Q: What does one-shot HSE06 on r2SCAN+rVV10 orbitals and geometries give for a vacuum-separated Hf0.5Zr0.5O2 (011) slab containing 8 cation layers and constructed from the monoclinic structure (space group P21/c) (1 H2O adsorbed on each side of the slab per 38 Å² cell, alternating Hf and Zr cation planes) (remark: not checked against measurements)?
A: The energy relative to the bulk monoclinic (P21/c) phase and free H2O at 0 K is 185.3 meV per cation.